First-principles data

h-BN-like AlN with 25% Cr substitution on the cation sublattice, layers constrained to be planar, stress-free, Al36Cr12N48 SQS supercell, one configuration / r2SCAN+rVV10 (remark: an electronic state is unsure) / average QTAIM atomic charge of Al 2.53 e / average QTAIM atomic charge of Cr 1.59 e / average QTAIM atomic charge of N -2.29 e
rs-AlN doped with 4.17 cation% Be and 4.17 anion% O, stress-free, Al46Be2N46O2 SQS supercell, one configuration / r2SCAN+rVV10 / average QTAIM atomic charge of Al 2.55 e / average QTAIM atomic charge of Be 1.75 e / average QTAIM atomic charge of N -2.54 e / average QTAIM atomic charge of O -1.79 e
layered hexagonal (held flat) AlN with La on 16.7% of the cation sites, clamped to the wurtzite phase's (0001) plane at +1% biaxial strain, one quasi-random Al40La8N48 cell / r2SCAN+rVV10 / average QTAIM atomic charge of Al 2.49 e / average QTAIM atomic charge of La 1.81 e / average QTAIM atomic charge of N -2.38 e
wurtzite AlN co-doped with Ca (8.33% of cation sites) and Hf (8.33% of cation sites), (0001) thin film under +1% biaxial strain, one quasirandom Al40Ca4Hf4N48 supercell / r2SCAN+rVV10 / average QTAIM atomic charge of Al 2.49 e / average QTAIM atomic charge of Ca 1.44 e / average QTAIM atomic charge of Hf 2.34 e / average QTAIM atomic charge of N -2.39 e
aluminum- and gadolinium-doped Pca2_1 HfO2 with the two dopants on 3.12% and 3.12% of the cation sites respectively and 1.56% of the O sites vacant for charge compensation, stress-free, Hf30AlGdO63 SQS supercell, one configuration / r2SCAN+rVV10 / average QTAIM atomic charge of Al 2.58 e / average QTAIM atomic charge of Hf 2.73 e / average QTAIM atomic charge of Gd 2.21 e / average QTAIM atomic charge of O -1.38 e
layered hexagonal (held flat) Al0.75Sc0.25N with Y on 16.7% of the cation sites, clamped to the wurtzite phase's (0001) plane at -3% biaxial strain, one quasi-random Al28Sc12Y8N48 cell / r2SCAN+rVV10 / average QTAIM atomic charge of Al 2.50 e / average QTAIM atomic charge of Y 1.93 e / average QTAIM atomic charge of Sc 1.84 e / average QTAIM atomic charge of N -2.24 e
wurtzite Al0.83Sc0.17N containing 16.7 at.% yttrium relative to total cations, stress-free, Al32Sc8Y8N48 SQS supercell, one configuration / r2SCAN+rVV10 / average QTAIM atomic charge of Al 2.49 e / average QTAIM atomic charge of Y 1.96 e / average QTAIM atomic charge of Sc 1.89 e / average QTAIM atomic charge of N -2.30 e
w-AlN:(Ti,C) with Ti substituting 4.17% of cations and C substituting 4.17% of anions, stress-free, Al46Ti2C2N46 SQS supercell, one configuration / r2SCAN+rVV10 / average QTAIM atomic charge of Al 2.50 e / average QTAIM atomic charge of Ti 1.95 e / average QTAIM atomic charge of N -2.47 e / average QTAIM atomic charge of C -2.59 e
nonpolar layered hexagonal Al0.67Sc0.33N with its layers held flat and titanium substituting for 4.17% of the cations and carbon for 4.17% of the anions, stress-free, Al30Sc16Ti2C2N46 SQS supercell, one configuration / r2SCAN+rVV10 / average QTAIM atomic charge of Al 2.51 e / average QTAIM atomic charge of Sc 1.87 e / average QTAIM atomic charge of Ti 1.96 e / average QTAIM atomic charge of N -2.27 e / average QTAIM atomic charge of C -2.34 e
zinc blende AlN with Mg on 12.5% of the cation sites and Hf on 12.5% of the cation sites, stress-free, one quasi-random Al36Mg6Hf6N48 cell / r2SCAN+rVV10 / average QTAIM atomic charge of Al 2.49 e / average QTAIM atomic charge of Hf 2.29 e / average QTAIM atomic charge of Mg 1.69 e / average QTAIM atomic charge of N -2.36 e
Gd-doped rocksalt AlN with 4.17% of the cation sites substituted, stress-free, Al46Gd2N48 SQS supercell, one configuration / r2SCAN+rVV10 / average QTAIM atomic charge of Al 2.54 e / average QTAIM atomic charge of Gd 1.87 e / average QTAIM atomic charge of N -2.51 e
wurtzite Al0.67Sc0.33N with La on 8.33% of the cation sites, (0001) film at 0% biaxial strain, one quasi-random Al28Sc16La4N48 cell / r2SCAN+rVV10 / average QTAIM atomic charge of Al 2.48 e / average QTAIM atomic charge of Sc 1.88 e / average QTAIM atomic charge of La 1.79 e / average QTAIM atomic charge of N -2.22 e
monoclinic (P21/c) ZrO2 with Al on 6.25% of the cation sites and compensating vacancies on 1.56% of the O sites, clamped to the polar phase's (111) plane at +3% biaxial strain, in its own lowest orientation, one quasi-random Zr30Al2O63 cell / r2SCAN+rVV10 / average QTAIM atomic charge of Al 2.59 e / average QTAIM atomic charge of Zr 2.68 e / average QTAIM atomic charge of O -1.36 e
wurtzite AlN with Zn on 8.33% of the cation sites and Ti on 8.33% of the cation sites, (0001) film at 0% biaxial strain, one quasi-random Al40Zn4Ti4N48 cell / r2SCAN+rVV10 / average QTAIM atomic charge of Al 2.50 e / average QTAIM atomic charge of Zn 1.10 e / average QTAIM atomic charge of Ti 2.05 e / average QTAIM atomic charge of N -2.35 e
sphalerite-type AlN with Gd occupying 8.33% of the cation sublattice, stress-free, Al44Gd4N48 SQS supercell, one configuration / r2SCAN+rVV10 / average QTAIM atomic charge of Al 2.49 e / average QTAIM atomic charge of Gd 1.84 e / average QTAIM atomic charge of N -2.43 e
wurtzite AlN with Y on 16.7% of the cation sites, with the dopants filling whole columns along c, stress-free, Al40Y8N48 cell / r2SCAN+rVV10 / average QTAIM atomic charge of Al 2.49 e / average QTAIM atomic charge of Y 1.99 e / average QTAIM atomic charge of N -2.41 e
wurtzite AlN co-doped with Mg (16.7% of cation sites) and Ta (8.33% of cation sites), (0001) thin film under -3% biaxial strain, one quasirandom Al36Mg8Ta4N48 supercell / r2SCAN+rVV10 / average QTAIM atomic charge of Al 2.50 e / average QTAIM atomic charge of Mg 1.69 e / average QTAIM atomic charge of Ta 2.49 e / average QTAIM atomic charge of N -2.36 e
wurtzite AlN containing 25 at.% lanthanum relative to total cations, stress-free, Al36La12N48 SQS supercell, one configuration / r2SCAN+rVV10 / average QTAIM atomic charge of Al 2.48 e / average QTAIM atomic charge of La 1.80 e / average QTAIM atomic charge of N -2.31 e
w-Al0.75Sc0.25N:(Si,C) with Si substituting 8.33% of cations and C substituting 8.33% of anions, stress-free, Al32Sc12Si4C4N44 SQS supercell, one configuration / r2SCAN+rVV10 / average QTAIM atomic charge of Al 2.49 e / average QTAIM atomic charge of Si 3.03 e / average QTAIM atomic charge of Sc 1.89 e / average QTAIM atomic charge of N -2.33 e / average QTAIM atomic charge of C -2.99 e
AlN in the zinc blende structure with hafnium occupying 8.33% of the cation sites and carbon 8.33% of the anion sites, stress-free, Al44Hf4C4N44 SQS supercell, one configuration / r2SCAN+rVV10 / average QTAIM atomic charge of Al 2.48 e / average QTAIM atomic charge of Hf 2.15 e / average QTAIM atomic charge of N -2.45 e / average QTAIM atomic charge of C -2.55 e
Al-doped antipolar orthorhombic Pbca Hf0.5Zr0.5O2 with 6.25% Al on the cation sites and 1.56% charge-compensating O vacancies on the O sites, εxx = εyy = +3% referred to the polar phase's (111) plane, this phase's own lowest-energy orientation, one SQS realization, Hf15Zr15Al2O63 / r2SCAN+rVV10 / average QTAIM atomic charge of Al 2.59 e / average QTAIM atomic charge of Hf 2.73 e / average QTAIM atomic charge of Zr 2.68 e / average QTAIM atomic charge of O -1.37 e
Al-doped orthorhombic Pbcn HfO2 with 6.25% of cation sites doped and charge-compensating O vacancies on 1.56% of O sites, εxx = εyy = -2% referred to the polar phase's (001) plane, this phase's own lowest-energy orientation, one SQS realization, Hf30Al2O63 / r2SCAN+rVV10 / average QTAIM atomic charge of Al 2.60 e / average QTAIM atomic charge of Hf 2.73 e / average QTAIM atomic charge of O -1.38 e
monoclinic HfO2, space group P21/c, with Al on 6.25% and P on 6.25% of cation sites, stress-free, Hf28Al2P2O64 SQS supercell, one configuration / r2SCAN+rVV10 / average QTAIM atomic charge of Al 2.59 e / average QTAIM atomic charge of Hf 2.72 e / average QTAIM atomic charge of P 3.87 e / average QTAIM atomic charge of O -1.39 e
h-BN-like AlN with 16.7% Lu substitution on the cation sublattice, layers constrained to be planar, pinned to the wurtzite polymorph's (0001) surface mesh, biaxial in-plane strain of -2%, cation disorder from a single Al40Lu8N48 SQS / r2SCAN+rVV10 / average QTAIM atomic charge of Al 2.51 e / average QTAIM atomic charge of Lu 1.90 e / average QTAIM atomic charge of N -2.41 e
sphalerite-type AlN with In occupying 25% of the cation sublattice, stress-free, Al36In12N48 SQS supercell, one configuration / r2SCAN+rVV10 / average QTAIM atomic charge of Al 2.49 e / average QTAIM atomic charge of In 1.52 e / average QTAIM atomic charge of N -2.25 e
wurtzite AlN containing 4.17 at.% boron relative to total cations, stress-free, Al46B2N48 SQS supercell, one configuration / r2SCAN+rVV10 / average QTAIM atomic charge of Al 2.50 e / average QTAIM atomic charge of B 2.19 e / average QTAIM atomic charge of N -2.49 e
B3-type AlN with cation-site occupancies of 8.33% Zn and 4.17% Ta, stress-free, Al42Zn4Ta2N48 SQS supercell, one configuration / r2SCAN+rVV10 / average QTAIM atomic charge of Al 2.49 e / average QTAIM atomic charge of Ta 2.49 e / average QTAIM atomic charge of Zn 1.07 e / average QTAIM atomic charge of N -2.37 e
sphalerite-type AlN with Dy occupying 8.33% of the cation sublattice, stress-free, Al44Dy4N48 SQS supercell, one configuration / r2SCAN+rVV10 / average QTAIM atomic charge of Al 2.49 e / average QTAIM atomic charge of Dy 1.85 e / average QTAIM atomic charge of N -2.43 e
zinc blende Al0.75Sc0.25N with La on 12.5% of the cation sites, stress-free, one quasi-random Al30Sc12La6N48 cell / r2SCAN+rVV10 / average QTAIM atomic charge of Al 2.48 e / average QTAIM atomic charge of Sc 1.86 e / average QTAIM atomic charge of La 1.78 e / average QTAIM atomic charge of N -2.23 e
B3-type AlN with cation-site occupancies of 12.5% Zn and 12.5% Si, stress-free, Al36Zn6Si6N48 SQS supercell, one configuration / r2SCAN+rVV10 / average QTAIM atomic charge of Al 2.50 e / average QTAIM atomic charge of Si 3.14 e / average QTAIM atomic charge of Zn 1.08 e / average QTAIM atomic charge of N -2.40 e
wurtzite AlN with oxygen substituted on 6.25% of anion sites and a compensating cation-vacancy concentration of 2.08% of cation sites, (0001) film, ε_biaxial = +1%, Al47N45O3 per cell / r2SCAN+rVV10 / average QTAIM atomic charge of Al 2.50 e / average QTAIM atomic charge of N -2.50 e / average QTAIM atomic charge of O -1.75 e
polar orthorhombic (Pca21) HfO2 with Al on 6.25% of the cation sites and compensating vacancies on 1.56% of the O sites, stress-free, Hf30Al2O63 SQS supercell, one configuration / r2SCAN+rVV10 / average QTAIM atomic charge of Al 2.59 e / average QTAIM atomic charge of Hf 2.73 e / average QTAIM atomic charge of O -1.38 e